DFT results

rhombohedral Sr₄PtO₆ in R3̄c, No. 167 / r²SCAN / a-axis thermal pressure coefficient at 300 K: 3.6 MPa/K / thermal pressure slope ∂Pth/∂T along b at 300 K: 3.6 MPa/K / compressive thermal stress along c per unit temperature rise in a fixed cell at 300 K: 3.7 MPa/K
trigonal BaSr₂O₃ in P3̄m1, No. 164 / r²SCAN / a-axis thermal pressure coefficient at 300 K: 3.4 MPa/K / thermal pressure slope ∂Pth/∂T along b at 300 K: 3.4 MPa/K / compressive thermal stress along c per unit temperature rise in a fixed cell at 300 K: 3.5 MPa/K